Simulation summary

B2GP-PLYP-D3(BJ)//ωB97X-D3(BJ) predicts that the gas-phase EI fragmentation ReOCl$_3$ + e⁻ → [ReCl$_3$]⁺ + O + 2e⁻ (remark: not checked against measurements) has a thermodynamic threshold energy at 0 K of 14.73 eV.
B2GP-PLYP-D3(BJ)//ωB97X-D3(BJ) predicts that the gas-phase dissociative electron attachment e⁻ + AlCl(SMe) → AlCl + SMe⁻ (remark: not checked against measurements) has a thermodynamic threshold energy at 0 K of 0.07 eV.
PBE0-D3(BJ)//ωB97X-D3(BJ) gives the gas-phase dissociative ionization e⁻ + Ru(cod)(CO)2 → Ru(cod)(CO)⁺ + CO + 2 e⁻ (cod: 1,5-cyclooctadiene) (remark: not checked against measurements) a thermodynamic threshold energy at 0 K of 8.08 eV.
r²SCAN-D4//ωB97X-D3(BJ) gives the gas-phase dissociative electron attachment e⁻ + MoEt → Mo⁻ + C2H5 (remark: not checked against measurements) a thermodynamic threshold energy at 0 K of 1.41 eV.